Computed values

Calculations on Cr substituting for Ca in CaCu2O3 (space group Pmmn) (1 in 8) with DFT-PBEsol (remark: doubtful) yield a net spin moment of the cell of 2.785 μB. With B3LYP, we obtain for Na substituting for Sr in SrFe2OSe2 (space group Pmmn) (1 in 4) (remark: not the ground state) a net spin moment of the cell of 33 μB and a largest spin moment on one atom of 3.579 μB. With r²SCAN+D3(BJ)-ATM, we obtain for Cd-site vanadium in wurtzite-stannite Cu$_2$CdSiS$_4$ (1 out of 4) a net spin moment of the cell of 3 μB and a largest spin moment on one atom of 2.343 μB. Calculations on Ba$_\text{Cs}$ in hexagonal CsH (space group P-6m2) (1 out of 18) with DFT (r2SCAN) (remark: doubtful) yield a net spin moment of the cell of 0.486 μB and a largest spin moment on one atom of 0.014 μB. Calculations on Ni$_\text{B}$ in tetragonal Mg$_3$BN$_3$ (space group P4/mmm) (1 out of 4) with optB86b-vdW+U (remark: doubtful: the moment doesn't fit the electron count, so bands are partly filled on this k-mesh) yield a net spin moment of the cell of 2.042 μB and a largest spin moment on one atom of 1.231 μB. With AM05, we obtain for N$_\text{O}$ (site 7 of 8) in monoclinic Hf$_2$ZrTiO$_8$ (space group Pm) (12.5% N-doped) a net spin moment of the cell of 1 μB and a largest spin moment on one atom of 0.472 μB. With DFT (r2SCAN), we obtain for In substituting for Si in Mg2SiO4 (space group P-3m1) (1 in 6) a net spin moment of the cell of 1 μB and a largest spin moment on one atom of 0.208 μB. Calculations on Ti$_\text{Bi}$ (site 2 of 3) in triclinic Bi$_2$S$_3$ (space group P-1) (1 out of 12) with PBEsol+SOC (remark: doubtful) yield a net spin moment of the cell of 0.450 μB, a largest spin moment on one atom of 0.366 μB and a largest orbital moment on one atom, in size of 0.045 μB.